Simulation summary

compound; symmetry; functional; remark; result
AlGaO2; Cc; r2SCAN meta-GGA; -; "highest zone-centre vibration of the computed cell 764.0 cm⁻¹; energy of mixing from GaO and AlO in the Imm2 structure -55.33 meV/atom"
Hg3ZnSeS2Te; Cm; DFT (PBEsol); -; "highest zone-centre vibration of the computed cell 274.5 cm⁻¹; energy of mixing from Hg3ZnS3Te and Hg3ZnSe3Te in the R3m structure 2.393 meV/atom"
TiSnO4; I-4m2; PET-OMat-S (machine-learned potential); -; "highest zone-centre vibration of the computed cell 761.6 cm⁻¹; energy of mixing from TiO2 and SnO2 in the I41/amd structure 43.51 meV/atom"
GeSeSO8; Cm; HSE06+D3; doubtful: it relaxed to a cell whose proportions differ from the given one's by over 8%; "highest zone-centre vibration of the computed cell 1384 cm⁻¹; energy of mixing from GeS2O8 and GeSe2O8 in the C2/m structure 2.577 meV/atom"
VAg4; Fmmm; SevenNet-0 (machine-learned potential); -; highest zone-centre vibration of the computed cell 198.8 cm⁻¹
CuAgIn2Se4; I-4; DFT (PBEsol); -; "highest zone-centre vibration of the computed cell 209.1 cm⁻¹; energy of mixing from CuInSe2 and AgInSe2 in the I-42d structure 3.133 meV/atom"
LiCuInAlS4; I-4; HSE06 hybrid DFT; -; highest zone-centre vibration of the computed cell 427.8 cm⁻¹
LaFeCo2; C2/m; SevenNet-0 (machine-learned potential); -; highest zone-centre vibration of the computed cell 240.4 cm⁻¹